r²SCAN run on ScPt2Ag in I4/mmm, using the ScPt2Zn cell parameters finished: nearest-neighbor distance averaged over all atoms = 2.767 angstrom, avg. NN distance at the Ag site (12 neighbors) = 2.812 angstrom
PET-OMat-S+D3(BJ) (machine-learned potential) run on NaCaBi in F-43m finished: cell volume per atom = 33.8 Å³ per atom